Simulation summary

When the complex formed by H at an interstitial site and F at an interstitial site in baddeleyite-type hafnium(IV) oxide (total spin moment of 1 μB in the -1 charge state and 0 μB in the -2 charge state, with a metastable structure in the -1 charge state) is calculated with HISS (remark: one charge is never the lowest (negative U); the pair isn't bound at some charges; such values missed their lab check), the vertical photoluminescence energy for electron capture at charge -1 is 0.96 eV and the E_abs for electron photoemission to the conduction band from q = -2 (vertical) is 5.05 eV.